First-principles data

Calculations on monoclinic ZrO₂, space group P21/c, doped with holmium (18.8% of cation sites) and containing 4.69% compensating oxygen vacancies (fully relaxed, single Zr₂₆Ho₆O₆₁ SQS) with GGA-PBEsol (remark: not checked against measurements) yield an orientationally averaged ε_∞ of 5.03.